| Formula | Case | Method | Remark | Result |
|---|---|---|---|---|
| heavily doped Ge (Fd-3m) with Se substituting for 0.781% of the host atoms (3.4×10²⁰ cm⁻³) | non-SOC calculation, ordered array of neutral impurities, host at its undoped r2SCAN lattice constants, conduction band edge defined at L | LAK on r2SCAN geometries | not checked against measurements | calculated band gap of the undoped host 0.754 eV |
| hexagonal 2H-MoTe2 (P63/mmc) with Te sites 1.56% occupied by As (4.1×10²⁰ dopants/cm³) | bulk layered structure, periodically repeated neutral impurities, r2SCAN+rVV10 lattice of the pure host, spin-orbit coupling not included | r2SCAN on r2SCAN+rVV10 geometries | not checked against measurements | calculated band gap of the undoped host 0.878 eV |
| cubic BN (F-43m) doped with Be on 1.56% of the B sites (1.3×10²¹ cm⁻³) | non-SOC calculation, ordered array of neutral impurities, host at its undoped r2SCAN lattice constants | TASK on r2SCAN geometries | not checked against measurements | calculated band gap of the undoped host 5.445 eV |
| Ia-3 In2O3 with 9.5×10²⁰ S atoms/cm³ occupying 2.08% of the O positions | non-SOC calculation, ordered array of neutral impurities, host at its undoped r2SCAN lattice constants | TASK on r2SCAN geometries | not checked against measurements | calculated band gap of the undoped host 2.672 eV |
| anatase TiO2 (I41/amd) doped with Ge on 3.12% of the Ti sites (9.1×10²⁰ cm⁻³) | non-SOC calculation, ordered array of neutral impurities, host at its undoped r2SCAN lattice constants | LAK on r2SCAN geometries | not checked against measurements | calculated band gap of the undoped host 2.745 eV; calculated gap between the doped cell's filled and empty bands (at the sampled k-points) 2.765 eV |
| Si (Fd-3m) with Mn on 3.12% of the Si sites (1.5×10²¹ cm⁻³) | periodic array of neutral dopants, at the undoped r2SCAN lattice, no spin-orbit coupling | r²SCAN | not checked against measurements | calculated band gap of the undoped host 0.779 eV |
| MgZnO2 (Pmc21) with Ce on 12.5% of the Zn sites (2.6×10²¹ cm⁻³) | ordered alloy, periodic array of neutral dopants, at the undoped r2SCAN lattice, no spin-orbit coupling | HSE06 on r2SCAN geometries | not checked against measurements | calculated band gap of the undoped host 3.845 eV |